Calculated properties

Crystal, Space group, System, Method, Remark, Result
amorphous In-Ga-Zn oxide (In:Ga:Zn = 10:1:1), -, "O atom (bonded to 3 In; 3.64 Å from the defect) at an O vacancy (charge 0; the missing O was bonded to 4 In; nearest metals In at 2.0 Å, In at 2.0 Å, In at 2.5 Å, In at 3.0 Å and Zn at 3.4 Å)", LAK on r²SCAN geometries, such values missed their lab check; a learned potential made the glass; it may ionize in a larger cell, ¹⁷O quadrupolar coupling constant C_Q 4.35 MHz
reaction Ta(N(CH3)2)2(NH3)* → Ta(N(CH3)2)(NH3)* + N(CH3)2* on N-terminated ε-TaN(10-11), -, -, optB88-vdW//rev-vdW-DF2, this method puts whole depositions too far uphill, ΔrE for separately adsorbed species -0.04 eV
otherwise unpassivated Si(001)-2×1 surface, -, "band of the bend of SnH bonded to three Si (2 modes per cell) at the reacting site before the step Cl* + H* → HCl(g) (at neighbouring atoms of two dimers in one row (Si-Cl and Sn-H)), 2.4 nm² cell", PBEsol, not checked against measurements, IIR per cell (E ⊥ surface) 0.1 km/mol
Al₃Sc, Pm3̄m, "suspended (110)-oriented film, 0.72 nm in thickness,, 5 atomic layers, both faces Al-terminated, with 4.2 F atoms/nm² adsorbed in an ordered layer on the top face, 300 K, current along [001], by projection on atomic spheres", r2SCAN, -, "fraction of the ballistic conductance carried by the adsorbed F atoms 1.3 %; G_layer/G_total (ballistic, layer 1 from the top, Al) 8.9 %; proportion of the total ballistic conductance G_bal on the Al and Sc atoms of plane 2 from the top 38.5 %; G_layer/G_total (ballistic, layer 3 from the top, Al) 7.2 %; proportion of the total ballistic conductance G_bal on the Al and Sc atoms of plane 4 from the top 31.2 %; G_layer/G_total (ballistic, layer 5 from the top, Al) 12.8 %"
reaction PbOCl(g) + e⁻ → PbO⁻(g) + Cl(g), -, -, B2GP-PLYP-D3(BJ)//ωB97X-D3(BJ), not checked against measurements, 0 K thermochemical limit for the reaction 0.90 eV
clean (111) facet of Cu, -, "tetrakis(dimethylamido)hafnium adsorbed on a full inhibitor layer of methanethiol (bound by MeSH → CH3S* + ½ H2; 6.1 per nm²), 1.48 nm² cell", transition-state theory on r²SCAN+rVV10, not checked against measurements; with estimated vibrations, log10 of the rate coefficient for molecular desorption in s⁻¹ at 150 °C 12.5
polar orthorhombic (Pca21) Hf0.5Zr0.5O2 with Ba on 3.12% of the cation sites and compensating vacancies on 1.56% of the O sites, -, "(111) film at -2% biaxial strain, one quasi-random Zr16Hf15BaO63 cell", PBEsol, not checked against measurements, a 5.215 angstrom; cell parameter b 5.004 angstrom; cell length c 5.047 angstrom
aqueous Si-N acid hydrolysis of Si(NHSiH₃)₂(NH₂)-NH₂ (SiN cluster model) with H₃O⁺, -, "3 further explicit waters, etchant at 1 mol/L, associative path", r²SCAN-D4/SMD//B3LYP-D4, this method missed its lab check; the vibrations don't confirm a saddle; ωB97M-V's Si-N barriers are far below those from measured etch rates, ΔG‡ at 25 °C (maximum rise in G from the reactants or any prior minimum) 25.4 kJ mol⁻¹; log10 of the per-bond transition state theory rate in s⁻¹ at 25 °C in 1 M etchant 8.4
the reaction Al(CH3)3Cl* → Al(CH3)2Cl* + CH3* on Al-terminated Al3Ta(110), -, -, RPBE//rev-vdW-DF2, an earlier saddle may be higher, "intrinsic activation energy of the surface step, from the adsorbed reactant 0.33 eV"
monoclinic O₂Zr, P2₁/c, "Hᵢ defect, charge -1, C1 symmetry, atom: the defect's H, with 3 Zr and 4 O as neighbours", r2SCAN, -, Einstein frequency along the stiffest axis (all other atoms fixed) 1430 cm-1; Einstein wavenumber along the intermediate principal axis (all other atoms fixed) 1330 cm-1; single-atom vibrational frequency in the softest direction with all other atoms frozen 889 cm-1
amorphous Al₂O₃ bearing 7.2 OH groups per square nanometer, -, "Si atom (bonded to 4 Br, and to O of the surface) of intact adsorbed SiBr4, coverage 0.90 per nm²", r²SCAN on r²SCAN+rVV10 geometries, "one small patch, and a learned potential made the glass; the surface is metastable, as it has a lower form; at best metastable, as a reacted form is lower", "Bader effective charge of silicon in the ground state 2.65 e; Bader charge on core-ionised Si, counting the hole's positive charge 1.67 e; increase in the adsorbate's Bader electron population with the core hole (an overestimate of the charge transfer) 0.23"
zinc-blende InP, -, "v_In defect, net spin 1 μB at charge 0 and 2 μB at charge -1, in a metastable form at charge 0", HISS, the same atoms are lower as another defect; may be a broken-symmetry spin state; the spin is unsure; this method missed its lab check, acceptor level (−1/0) above Ev 0.65 eV; acceptor level (−1/0) below Ec 1.08 eV